First-principles data

Q: What does r²SCAN give for Ho2NiSn6 (Cmmm)?
A: The energy below which phonons contribute half of the electrical resistivity at 77 K is 12 meV.

Task: estimate the HSE06 + SOC result for p-type carriers in Ba₂VO₂F₅ (P1̄) (remark: The holes are so heavy that they may hop rather than move in bands, which the calculation assumes).
Answer: Seebeck coefficient α for a doping density of 1e+18/cm³ at 300 K 747 μV/K, Seebeck coefficient α for a doping density of 1e+19/cm³ at 300 K 549 μV/K, Seebeck coefficient α for a doping density of 1e+20/cm³ at 300 K 349 μV/K and Seebeck coefficient α for a doping density of 1e+21/cm³ at 300 K 142 μV/K